First-principles data

PBEsol gives interstitial F at the coincidence interface of B20 CoSi(001) with Ti-terminated TiN(111) (one solute atom per 1.15 nm², matched at 6:15 surface cells, rotated by 0°, TiN strained by 1.5% and -2.4%) (remark: the same calculation in r2SCAN missed its lab check; an idealized interface, with no sites tried inside the TiN; the interface was relaxed in a higher electronic state; the conductor would break within itself first) a Rice-Wang change in work of separation per solute atom, solute on the CoSi fracture surface (negative if embrittling) of -1.75 eV.
r2SCAN predicts that F interstitial at the Σ3 (111)[1-10] symmetric tilt grain boundary in CsCl-type RhAl (one solute atom per 0.61 nm²) (remark: not checked against measurements; the fracture surfaces are metastable) has a ΔW_sep per solute atom (Rice-Wang), solute at the most stable site of either fracture surface, negative for embrittlement of -3.06 eV, a ΔW_sep per unit area with the solute on its preferred fracture surface, at the most stable site of -0.80 J m-2 and a surface segregation energy from an interstitial site in bulk RhAl, solute at its most stable site on either fracture surface (negative if bound) of -5.17 eV.
r2SCAN gives In at the Mo Σ3 (111) symmetric tilt GB with [1-10] tilt axis (bcc) (one solute atom per 0.69 nm²) (remark: only its sign was checked against measurements) a Rice-Wang change in cleavage work per impurity atom (negative when embrittling), impurity left in place on cleavage of -1.09 eV and a change in ideal work of separation per area, solute remaining where cleavage leaves it of -0.25 J m-2.
RPBE+D4 predicts that N at the coincidence interface of Cu(111) with two sheets of graphene (one solute atom per 0.66 nm², matched at 12:13 surface cells, rotated by 16.1°, graphene strained by -1.5% and -1.5%) (remark: the same calculation in r2SCAN missed its lab check; an idealized interface, with no sites tried inside the graphene) has a Rice-Wang strengthening energy per solute atom (positive = strengthening, negative = embrittling), solute remaining on the Cu surface of -0.22 eV.
r2SCAN predicts that Ti impurity at the coincidence-matched Ru(0001)/Ta(110) (bcc) heterointerface (one solute atom per 0.76 nm², matched at 6:5 surface cells, rotated by 19.5°, Ta strained by 0.2% and -1.8%) (remark: this method missed its lab check; an idealized interface, with no sites tried inside the Ta; the conductor would break within itself first) has a Rice-Wang strengthening energy per solute atom (positive = strengthening, negative = embrittling), solute remaining on the Ru surface of -0.24 eV and a change in work of separation per unit area (solute on the Ru fracture surface) of -0.05 J m-2.
r2SCAN predicts that Cl substituting for Si at the coincidence interface of C54 TiSi2(001) with Si-terminated 3C-SiC(111) (one solute atom per 0.59 nm², matched at 3:7 surface cells, rotated by 10.7°, SiC strained by 1.6% and 1%, with a the shortest axis and c the longest) (remark: this method missed its lab check; an idealized interface, with no sites tried inside the SiC) has a Rice-Wang change in work of separation per solute atom, solute on the TiSi2 fracture surface (negative if embrittling) of -2.33 eV and a ΔW_sep (solute on the TiSi2 fracture surface) of -0.63 J m-2.
PBEsol gives Al segregant at the Ti-terminated Ir(111)/TiN(111) coincidence interface (one solute atom per 1.02 nm², matched at 16:13 surface cells, rotated by 13.9°, TiN strained by 0.8% and 0.8%) (remark: the same calculation in r2SCAN missed its lab check; an idealized interface, with no sites tried inside the TiN; the conductor would break within itself first) a Rice-Wang strengthening energy per solute atom (positive = strengthening, negative = embrittling), solute remaining on the Ir surface of -0.56 eV.
PBEsol gives O at the Rh(111)/Ti(0001) coincidence interface (one solute atom per 1.00 nm², matched at 16:13 surface cells, rotated by 13.9°, Ti strained by 1.6% and 1.6%) (remark: the same calculation in r2SCAN missed its lab check; an idealized interface, with no sites tried inside the Ti; a lower structure may exist; the conductor would break within itself first) a Rice-Wang strengthening energy per solute atom (positive = strengthening, negative = embrittling), solute remaining on the Ti surface of -1.57 eV.